Relaxed structures from a DFT study of Au on Pt's site at the 1/2⟨110⟩ 60° dislocation in Pt (Fm-3m)

They can include metastable forms and reference structures, such as a clean host or a free molecule. Learned potentials proposed many of the starting structures, and made any amorphous part.

The defect in the dipole's cell (AuPt629), relaxed in PBEsol with the first 423 atoms held:
630
Lattice="42.2779 0 -0.6929 1.1936 27.1104 0.6847 0 0 8.3149" pbc="T T T"
Pt 19.886 1.14 -0.294
Pt 40.86 10.074 -0.264
Pt 42.398 12.442 -0.335
Pt 14.929 1.365 -0.198
Pt 28.166 5.28 -0.194
Pt 23.306 5.441 -0.23
Pt 25.012 7.633 -0.173
Pt 39.349 7.726 -0.17
Pt 36.134 9.88 -0.16
Pt 37.696 12.225 -0.211
Pt 41.211 3.319 -0.053
Pt 33.006 5.25 -0.098
Pt 37.839 5.403 -0.083
Pt 29.799 7.508 -0.136
Pt 34.577 7.553 -0.115
Pt 31.403 9.778 -0.118
Pt 26.667 9.852 -0.117
Pt 39.685 1.034 0.012
Pt 23.578 12.271 -0.046
Pt 20.491 14.74 0.061
Pt 6.497 8.136 0.16
Pt 19.104 19.406 0.208
Pt 3.283 10.302 0.276
Pt 1.832 7.935 0.397
Pt 19.376 26.111 0.375
Pt 3.902 3.552 0.641
Pt 0.425 5.613 0.55
Pt 2.385 1.282 0.67
Pt 5.384 5.79 0.67
Pt 7.409 1.505 0.841
Pt 42.799 23.824 0.782
Pt 17.409 1.259 1.143
Pt 40.049 12.33 1.115
Pt 41.607 14.702 1.062
Pt 12.444 1.446 1.191
Pt 19.124 3.394 1.151
Pt 9.064 3.68 1.159
Pt 30.59 5.237 1.244
Pt 25.738 5.352 1.16
Pt 20.866 5.542 1.173
Pt 15.929 5.752 1.247
Pt 27.405 7.556 1.227
Pt 22.625 7.728 1.214
Pt 41.734 7.829 1.162
Pt 38.498 9.97 1.181
Pt 14.135 3.605 1.255
Pt 35.419 5.313 1.308
Pt 40.266 5.507 1.277
Pt 10.762 5.854 1.346
Pt 32.19 7.507 1.269
Pt 36.963 7.631 1.253
Pt 17.899 7.949 1.26
Pt 13.284 8.148 1.343
Pt 29.034 9.793 1.27
Pt 33.769 9.811 1.255
Pt 24.306 9.941 1.27
Pt 19.616 10.17 1.302
Pt 42.171 1.156 1.377
Pt 38.747 3.204 1.353
Pt 8.763 8.133 1.436
Pt 14.958 10.408 1.369
Pt 21.236 12.392 1.36
Pt 16.558 12.638 1.411
Pt 2.049 26.11 1.411
Pt 7.009 26.345 1.436
Pt 10.299 10.499 1.458
Pt 11.866 12.784 1.473
Pt 18.149 14.861 1.467
Pt 13.451 15.044 1.499
Pt 8.742 15.061 1.545
Pt 19.773 17.083 1.526
Pt 15.062 17.283 1.539
Pt 10.327 17.362 1.539
Pt 7.154 19.589 1.536
Pt 3.893 21.74 1.505
Pt 8.726 21.892 1.52
Pt 5.439 24.047 1.453
Pt 5.625 10.413 1.583
Pt 7.17 12.741 1.56
Pt 4.032 14.919 1.631
Pt 5.595 17.263 1.58
Pt 2.381 19.417 1.591
Pt 16.719 19.502 1.596
Pt 11.931 19.631 1.558
Pt 13.566 21.857 1.617
Pt 10.327 24.161 1.561
Pt 4.186 8.041 1.68
Pt 0.937 10.184 1.742
Pt 2.468 12.557 1.679
Pt 0.869 17.07 1.684
Pt 18.426 21.693 1.653
Pt 20.14 23.853 1.695
Pt 15.229 24.049 1.711
Pt 11.971 26.372 1.709
Pt 16.908 26.219 1.792
Pt 2.878 5.714 1.933
Pt 1.406 3.435 2.005
Pt 4.893 1.414 2.082
Pt 41.839 25.987 2.124
Pt 6.46 3.672 2.175
Pt 42.273 19.314 2.337
Pt 42.398 12.442 2.437
Pt 19.886 1.14 2.478
Pt 9.943 1.492 2.474
Pt 21.594 3.28 2.498
Pt 23.306 5.441 2.541
Pt 40.859 10.074 2.507
Pt 14.929 1.365 2.573
Pt 16.637 3.508 2.587
Pt 28.166 5.28 2.577
Pt 18.411 5.65 2.59
Pt 8.079 5.824 2.644
Pt 29.799 7.508 2.636
Pt 25.012 7.633 2.599
Pt 39.349 7.726 2.602
Pt 20.252 7.835 2.617
Pt 36.134 9.88 2.612
Pt 37.696 12.225 2.561
Pt 41.211 3.319 2.719
Pt 11.615 3.668 2.662
Pt 33.006 5.25 2.674
Pt 37.839 5.403 2.688
Pt 13.394 5.828 2.683
Pt 34.577 7.553 2.657
Pt 15.576 8.061 2.684
Pt 31.403 9.778 2.654
Pt 26.667 9.852 2.654
Pt 21.955 10.049 2.667
Pt 17.285 10.295 2.717
Pt 23.578 12.271 2.726
Pt 39.685 1.034 2.783
Pt 11.017 8.177 2.773
Pt 12.629 10.482 2.798
Pt 18.898 12.518 2.77
Pt 14.214 12.732 2.826
Pt 20.491 14.74 2.833
Pt 2.986 23.939 2.84
Pt 4.534 26.236 2.789
Pt 6.497 8.136 2.932
Pt 7.97 10.47 2.898
Pt 9.519 12.784 2.899
Pt 15.803 14.967 2.87
Pt 11.096 15.078 2.904
Pt 17.423 17.193 2.923
Pt 7.96 17.331 2.938
Pt 12.695 17.344 2.923
Pt 4.767 19.512 2.939
Pt 9.541 19.634 2.925
Pt 1.466 21.637 2.916
Pt 6.312 21.83 2.886
Pt 11.142 21.902 2.95
Pt 7.883 24.131 2.87
Pt 9.486 26.403 2.935
Pt 3.283 10.302 3.048
Pt 4.817 12.664 3.001
Pt 6.387 15.004 2.968
Pt 3.231 17.173 3.01
Pt 19.104 19.406 2.98
Pt 14.325 19.58 2.967
Pt 15.994 21.783 3.035
Pt 12.779 24.121 3.044
Pt 1.679 14.814 3.077
Pt 17.681 23.958 3.103
Pt 19.376 26.111 3.147
Pt 1.832 7.935 3.169
Pt 14.443 26.308 3.173
Pt 0.425 5.613 3.322
Pt 2.385 1.282 3.441
Pt 3.902 3.552 3.412
Pt 5.385 5.79 3.442
Pt 7.409 1.505 3.613
Pt 42.799 23.824 3.553
Pt 41.607 14.702 3.833
Pt 17.409 1.259 3.915
Pt 19.124 3.394 3.923
Pt 9.064 3.68 3.931
Pt 25.738 5.352 3.931
Pt 20.866 5.543 3.944
Pt 41.734 7.829 3.933
Pt 40.049 12.33 3.886
Pt 12.444 1.446 3.963
Pt 14.135 3.605 4.027
Pt 30.59 5.237 4.016
Pt 40.266 5.507 4.048
Pt 15.929 5.752 4.018
Pt 32.19 7.507 4.04
Pt 27.405 7.556 3.998
Pt 36.963 7.631 4.025
Pt 22.625 7.728 3.986
Pt 17.9 7.949 4.032
Pt 29.034 9.793 4.042
Pt 33.769 9.811 4.026
Pt 24.306 9.941 4.042
Pt 38.498 9.97 3.953
Pt 42.171 1.156 4.149
Pt 38.747 3.204 4.125
Pt 35.419 5.313 4.079
Pt 10.763 5.854 4.118
Pt 13.284 8.148 4.114
Pt 19.616 10.17 4.074
Pt 14.958 10.408 4.14
Pt 21.236 12.392 4.132
Pt 8.763 8.133 4.208
Pt 10.299 10.499 4.23
Pt 16.558 12.638 4.183
Pt 11.866 12.784 4.245
Pt 18.149 14.861 4.239
Pt 5.439 24.047 4.225
Pt 2.049 26.11 4.182
Pt 7.009 26.345 4.208
Pt 7.17 12.741 4.331
Pt 13.451 15.044 4.271
Pt 8.742 15.061 4.316
Pt 19.773 17.083 4.298
Pt 15.062 17.283 4.311
Pt 10.327 17.362 4.311
Pt 7.153 19.589 4.308
Pt 11.931 19.631 4.33
Pt 3.893 21.74 4.277
Pt 8.726 21.892 4.292
Pt 10.327 24.161 4.332
Pt 5.625 10.413 4.355
Pt 2.468 12.557 4.45
Pt 4.032 14.919 4.403
Pt 5.595 17.263 4.352
Pt 2.381 19.417 4.362
Pt 16.719 19.502 4.367
Pt 18.426 21.693 4.425
Pt 13.566 21.857 4.389
Pt 4.186 8.041 4.452
Pt 0.937 10.184 4.514
Pt 0.869 17.07 4.456
Pt 20.14 23.853 4.467
Pt 15.229 24.049 4.482
Pt 11.971 26.372 4.48
Pt 16.908 26.219 4.564
Pt 2.878 5.714 4.705
Pt 1.406 3.435 4.777
Pt 4.894 1.414 4.854
Pt 6.46 3.672 4.947
Pt 41.839 25.987 4.895
Pt 42.273 19.314 5.109
Pt 19.886 1.14 5.25
Pt 9.943 1.492 5.246
Pt 42.398 12.442 5.208
Pt 14.929 1.365 5.345
Pt 21.594 3.28 5.27
Pt 28.166 5.28 5.349
Pt 23.306 5.441 5.313
Pt 40.859 10.074 5.279
Pt 37.696 12.225 5.332
Pt 16.638 3.508 5.359
Pt 11.615 3.668 5.433
Pt 33.006 5.25 5.445
Pt 18.412 5.65 5.362
Pt 8.079 5.824 5.416
Pt 29.799 7.508 5.408
Pt 25.012 7.633 5.37
Pt 34.577 7.553 5.428
Pt 39.349 7.726 5.373
Pt 20.252 7.835 5.389
Pt 31.403 9.778 5.425
Pt 26.667 9.852 5.426
Pt 36.134 9.88 5.384
Pt 21.955 10.049 5.439
Pt 41.211 3.319 5.491
Pt 37.839 5.403 5.46
Pt 13.394 5.828 5.455
Pt 15.576 8.061 5.456
Pt 11.017 8.177 5.545
Pt 17.285 10.295 5.489
Pt 23.578 12.271 5.498
Pt 18.898 12.518 5.542
Pt 39.685 1.034 5.555
Pt 12.629 10.482 5.569
Pt 14.214 12.732 5.597
Pt 20.491 14.74 5.604
Pt 15.803 14.967 5.641
Pt 2.986 23.939 5.612
Pt 7.883 24.131 5.642
Pt 4.534 26.236 5.56
Pt 6.497 8.136 5.703
Pt 7.97 10.47 5.67
Pt 9.519 12.784 5.67
Pt 6.387 15.004 5.739
Pt 11.096 15.078 5.675
Pt 17.423 17.193 5.695
Pt 7.96 17.331 5.71
Pt 12.695 17.344 5.695
Pt 4.767 19.512 5.711
Pt 9.541 19.634 5.697
Pt 14.325 19.58 5.739
Pt 1.465 21.637 5.688
Pt 6.312 21.83 5.658
Pt 11.142 21.902 5.722
Pt 9.486 26.403 5.706
Pt 3.283 10.302 5.819
Pt 4.817 12.664 5.772
Pt 1.679 14.814 5.848
Pt 3.231 17.173 5.782
Pt 19.104 19.406 5.751
Pt 15.994 21.783 5.807
Pt 12.779 24.121 5.815
Pt 1.832 7.935 5.94
Pt 17.68 23.958 5.875
Pt 19.376 26.111 5.919
Pt 14.443 26.308 5.944
Pt 0.425 5.613 6.093
Pt 2.385 1.282 6.213
Pt 3.902 3.552 6.184
Pt 5.385 5.79 6.213
Pt 42.799 23.824 6.325
Pt 7.409 1.505 6.384
Pt 41.607 14.702 6.605
Pt 17.409 1.259 6.687
Pt 12.444 1.446 6.735
Pt 19.124 3.394 6.695
Pt 9.064 3.68 6.702
Pt 25.738 5.352 6.703
Pt 20.866 5.543 6.716
Pt 41.734 7.829 6.705
Pt 38.498 9.97 6.725
Pt 40.049 12.33 6.658
Pt 14.135 3.605 6.798
Pt 30.59 5.237 6.788
Pt 40.266 5.507 6.82
Pt 15.929 5.752 6.79
Pt 32.19 7.507 6.812
Pt 27.405 7.556 6.77
Pt 36.963 7.631 6.797
Pt 22.625 7.728 6.758
Pt 17.9 7.949 6.803
Pt 29.034 9.793 6.814
Pt 33.769 9.811 6.798
Pt 24.306 9.941 6.814
Pt 19.616 10.17 6.846
Pt 42.171 1.156 6.921
Pt 38.747 3.204 6.897
Pt 35.419 5.313 6.851
Pt 10.762 5.854 6.889
Pt 13.284 8.148 6.886
Pt 14.958 10.408 6.912
Pt 21.236 12.392 6.904
Pt 8.763 8.133 6.98
Pt 10.299 10.499 7.002
Pt 16.558 12.638 6.954
Pt 11.866 12.784 7.017
Pt 18.149 14.861 7.011
Pt 13.451 15.044 7.042
Pt 3.893 21.74 7.048
Pt 5.439 24.047 6.996
Pt 2.049 26.11 6.954
Pt 7.009 26.345 6.979
Pt 5.625 10.413 7.126
Pt 7.17 12.741 7.103
Pt 8.742 15.061 7.088
Pt 19.773 17.083 7.07
Pt 5.595 17.263 7.123
Pt 15.062 17.283 7.083
Pt 10.327 17.362 7.083
Pt 2.381 19.417 7.134
Pt 16.719 19.502 7.139
Pt 7.153 19.589 7.08
Pt 11.931 19.631 7.101
Pt 8.726 21.892 7.063
Pt 10.327 24.161 7.104
Pt 4.186 8.041 7.224
Pt 2.468 12.557 7.222
Pt 4.032 14.919 7.174
Pt 0.869 17.07 7.227
Pt 18.426 21.693 7.196
Pt 13.566 21.857 7.16
Pt 20.14 23.853 7.239
Pt 0.937 10.184 7.286
Pt 15.229 24.049 7.254
Pt 16.908 26.219 7.336
Pt 11.971 26.372 7.252
Pt 1.406 3.435 7.549
Pt 2.878 5.714 7.477
Pt 4.893 1.414 7.625
Pt 6.46 3.672 7.718
Pt 41.839 25.987 7.667
Pt 42.273 19.314 7.88
Pt 9.943 1.492 8.018
Pt 21.594 3.28 8.042
Pt 16.637 3.508 8.131
Pt 18.411 5.65 8.134
Pt 11.615 3.668 8.205
Pt 8.079 5.824 8.187
Pt 13.393 5.828 8.227
Pt 20.252 7.835 8.16
Pt 15.576 8.061 8.227
Pt 21.955 10.049 8.211
Pt 11.017 8.177 8.317
Pt 17.285 10.295 8.261
Pt 12.629 10.482 8.341
Pt 18.898 12.518 8.314
Pt 4.533 26.236 8.332
Pt 7.97 10.47 8.442
Pt 14.214 12.732 8.369
Pt 9.519 12.784 8.442
Pt 15.803 14.967 8.413
Pt 11.096 15.078 8.447
Pt 6.312 21.83 8.429
Pt 2.986 23.939 8.384
Pt 7.883 24.131 8.414
Pt 4.817 12.664 8.544
Pt 6.387 15.004 8.511
Pt 17.423 17.193 8.467
Pt 7.96 17.331 8.482
Pt 12.695 17.344 8.467
Pt 4.767 19.512 8.483
Pt 9.541 19.634 8.468
Pt 14.325 19.58 8.511
Pt 1.465 21.637 8.46
Pt 11.142 21.902 8.493
Pt 9.485 26.403 8.478
Pt 1.679 14.814 8.62
Pt 3.231 17.173 8.554
Pt 15.994 21.783 8.578
Pt 17.68 23.958 8.647
Pt 12.779 24.121 8.587
Pt 14.443 26.308 8.716
Pt 24.826 0.918 -0.367
Pt 29.766 0.763 -0.276
Pt 26.505 3.088 -0.284
Pt 39.26 14.587 -0.259
Pt 31.406 2.979 -0.135
Pt 28.276 12.092 -0.077
Pt 32.987 12.078 -0.123
Pt 29.862 14.349 -0.052
Pt 34.56 14.401 -0.14
Pt 34.729 0.804 -0.012
Pt 36.293 3.097 -0.031
Pt 25.168 14.497 0.01
Pt 31.432 16.63 -0.039
Pt 32.963 19.006 -0.02
Pt 26.768 16.731 0.053
Pt 22.112 16.962 0.119
Pt 28.449 18.995 0.079
Au 31.004 21.275 0.078
Pt 23.828 19.183 0.161
Pt 25.797 21.386 0.176
Pt 20.865 21.591 0.249
Pt 27.604 23.532 0.171
Pt 29.293 25.692 0.243
Pt 32.704 23.474 0.282
Pt 22.611 23.741 0.27
Pt 24.326 25.877 0.278
Pt 34.345 25.652 0.591
Pt 36.361 21.353 0.762
Pt 37.838 23.596 0.782
Pt 39.351 25.865 0.752
Pt 41.307 21.531 0.872
Pt 27.291 0.831 1.028
Pt 22.358 1.023 1.046
Pt 39.898 19.208 1.021
Pt 24.053 3.177 1.092
Pt 38.444 16.843 1.142
Pt 28.956 3.016 1.156
Pt 35.342 12.139 1.225
Pt 36.911 14.481 1.19
Pt 32.249 0.74 1.266
Pt 33.849 3.013 1.325
Pt 30.631 12.058 1.289
Pt 25.924 12.168 1.324
Pt 32.211 14.349 1.292
Pt 33.759 16.671 1.293
Pt 35.229 19.008 1.257
Pt 37.201 0.91 1.406
Pt 27.512 14.403 1.367
Pt 22.829 14.614 1.423
Pt 29.097 16.648 1.394
Pt 30.705 18.927 1.429
Pt 24.442 16.839 1.475
Pt 26.152 19.076 1.508
Pt 28.317 21.31 1.518
Pt 21.475 19.297 1.576
Pt 33.693 21.32 1.587
Pt 23.317 21.484 1.601
Pt 30.114 23.479 1.555
Pt 25.096 23.629 1.605
Pt 26.806 25.774 1.623
Pt 31.796 25.644 1.732
Pt 21.848 25.995 1.714
Pt 35.283 23.478 2.029
Pt 36.844 25.733 2.115
Pt 40.326 23.709 2.188
Pt 38.855 21.429 2.261
Pt 24.824 0.919 2.404
Pt 40.792 16.959 2.448
Pt 29.764 0.764 2.496
Pt 26.506 3.087 2.488
Pt 39.26 14.587 2.512
Pt 37.542 19.103 2.507
Pt 31.406 2.979 2.637
Pt 32.987 12.078 2.648
Pt 34.56 14.401 2.632
Pt 36.103 16.733 2.607
Pt 36.292 3.096 2.741
Pt 28.276 12.092 2.694
Pt 29.86 14.345 2.719
Pt 31.434 16.619 2.735
Pt 34.72 0.797 2.76
Pt 25.169 14.497 2.782
Pt 26.769 16.729 2.824
Pt 32.959 19.009 2.752
Pt 22.112 16.961 2.89
Pt 28.44 18.988 2.851
Pt 23.826 19.182 2.932
Pt 30.966 21.272 2.863
Pt 25.785 21.384 2.95
Pt 27.593 23.533 2.942
Pt 20.863 21.59 3.02
Pt 32.663 23.451 3.048
Pt 22.607 23.741 3.04
Pt 29.284 25.7 3.018
Pt 24.323 25.877 3.049
Pt 34.318 25.634 3.362
Pt 36.35 21.351 3.535
Pt 39.345 25.863 3.524
Pt 41.306 21.531 3.642
Pt 37.83 23.591 3.555
Pt 27.289 0.831 3.8
Pt 22.358 1.023 3.818
Pt 39.899 19.207 3.791
Pt 28.956 3.016 3.928
Pt 24.052 3.177 3.864
Pt 38.445 16.842 3.914
Pt 32.244 0.734 4.038
Pt 35.342 12.139 3.996
Pt 36.911 14.481 3.962
Pt 35.226 19.009 4.03
Pt 33.847 3.01 4.096
Pt 30.631 12.056 4.061
Pt 25.924 12.167 4.096
Pt 32.212 14.347 4.065
Pt 27.512 14.403 4.139
Pt 33.761 16.672 4.064
Pt 37.196 0.907 4.176
Pt 22.829 14.613 4.194
Pt 29.098 16.649 4.166
Pt 24.442 16.838 4.247
Pt 30.708 18.943 4.19
Pt 26.148 19.074 4.28
Pt 21.474 19.296 4.348
Pt 28.32 21.31 4.283
Pt 33.65 21.317 4.349
Pt 30.108 23.466 4.316
Pt 23.308 21.483 4.373
Pt 25.087 23.629 4.377
Pt 26.797 25.773 4.395
Pt 31.782 25.638 4.506
Pt 21.847 25.994 4.486
Pt 35.266 23.466 4.802
Pt 36.832 25.727 4.884
Pt 38.86 21.429 5.03
Pt 40.327 23.71 4.958
Pt 24.824 0.918 5.177
Pt 40.791 16.959 5.22
Pt 29.763 0.763 5.269
Pt 26.505 3.088 5.258
Pt 39.26 14.587 5.284
Pt 37.545 19.1 5.275
Pt 31.406 2.978 5.408
Pt 32.987 12.078 5.419
Pt 34.56 14.401 5.404
Pt 36.103 16.732 5.379
Pt 34.72 0.796 5.531
Pt 36.292 3.096 5.512
Pt 28.276 12.092 5.466
Pt 29.861 14.346 5.491
Pt 31.433 16.621 5.501
Pt 32.959 19.006 5.531
Pt 25.169 14.497 5.554
Pt 26.768 16.729 5.596
Pt 28.44 18.988 5.622
Pt 30.949 21.268 5.611
Pt 22.112 16.962 5.662
Pt 23.825 19.182 5.705
Pt 25.775 21.382 5.713
Pt 27.587 23.532 5.712
Pt 20.862 21.59 5.793
Pt 32.654 23.443 5.83
Pt 22.607 23.74 5.814
Pt 29.278 25.702 5.782
Pt 24.323 25.877 5.822
Pt 34.317 25.63 6.133
Pt 36.38 21.349 6.304
Pt 37.839 23.596 6.323
Pt 39.349 25.865 6.294
Pt 41.308 21.531 6.414
Pt 27.291 0.831 6.574
Pt 22.359 1.023 6.59
Pt 24.052 3.177 6.636
Pt 39.898 19.208 6.564
Pt 28.956 3.017 6.7
Pt 36.911 14.48 6.733
Pt 38.445 16.842 6.686
Pt 32.247 0.736 6.808
Pt 30.632 12.058 6.833
Pt 35.342 12.139 6.768
Pt 32.211 14.349 6.837
Pt 33.759 16.67 6.835
Pt 35.231 19.009 6.799
Pt 37.202 0.911 6.947
Pt 33.848 3.011 6.867
Pt 25.925 12.168 6.867
Pt 27.512 14.403 6.911
Pt 29.096 16.648 6.939
Pt 22.829 14.614 6.966
Pt 24.442 16.839 7.019
Pt 30.705 18.926 6.95
Pt 28.299 21.307 7.049
Pt 26.152 19.077 7.053
Pt 21.475 19.297 7.12
Pt 33.709 21.319 7.113
Pt 23.314 21.484 7.148
Pt 30.101 23.479 7.079
Pt 25.094 23.629 7.149
Pt 26.804 25.773 7.168
Pt 31.79 25.639 7.276
Pt 21.848 25.994 7.258
Pt 35.294 23.477 7.569
Pt 40.329 23.71 7.73
Pt 36.849 25.736 7.654
Pt 38.861 21.429 7.806
Pt 40.791 16.959 7.991
Pt 37.543 19.102 8.05
Pt 36.103 16.733 8.151
